When HBr adsorption on GaAs(110) bearing Ga–OH and As–H terminations, one per top atom (coverage 0.74 per nm², reacted: split into Br (on Ga) and H (on O), 1 Br-H bond opened) is calculated with HSE06-D3//r2SCAN+rVV10 (remark: not checked against measurements; the surface is metastable, as it has a lower form; other products may be lower), the energy change on reactive adsorption of the gas-phase molecule (negative if exothermic) is -1.32 eV.
When an O atom (bonded to 1 In, 2 Ga and 1 Zn; to 2 In and 2 Ga without the defect; 2.81 Å from the defect) at two interstitial H from a split H2 (charge 0; as one H on metal and a hydroxyl; the metals nearest to either H are In at 1.7 Å, Zn at 2.5 Å, Ga at 2.6 Å, In at 2.6 Å and Ga at 3.0 Å) in amorphous In-Ga-Zn oxide (In:Ga:Zn = 2:1:1) is calculated with LAK on r2SCAN geometries (remark: such values missed their lab check; a learned potential made the glass; the structure isn't a minimum in HSE06), the C_Q(¹⁷O) is 3.39 MHz.
We ran a mean-field microkinetic model on RPBE//rev-vdW-DF2 (worse than guessing on published processes) on the CpRh(η4-C4H6)/O₃ thermal ALD process for Rh on Rh(100) (doses: 10 Pa for 2 s then 100 Pa for 10 s, with 5 s purges) (remark: this model missed its lab check; the precursor already loosens a ligand as it lands; the model has no sink for the precursor's carbon, so any that stays limits growth; saturation is unsure, as dense layers rebuild the surface; self-limited growth) and found that its net areal density of Rh atoms added per cycle at 200 °C is 1.2 atoms/nm² and its net areal density of Rh atoms added per cycle at 300 °C is 0.95 atoms/nm².
When the band of the symmetric N-H stretch of NH2 bonded to Hf (2 modes per cell) at the reacting site before the step N-H* + N-Hf(NH2)3* → (N)2Hf(NH2)2* + NH3 (earlier: HfCl4 binds at N-H and loses Cl as HCl, then NH3 replaces the grafted group's Cl with NH2, releasing HCl (three times)) on (101̄0) face of AlN whose topmost Al atoms each carry one NH₂ and whose topmost N atoms each carry one H (simulation cell of 0.9 nm²) is calculated with DFT (PBEsol) (remark: not checked against measurements; another conformer than in r2SCAN+rVV10), the IR intensity per cell from the dynamic dipole normal to the surface is 4.2 km/mol.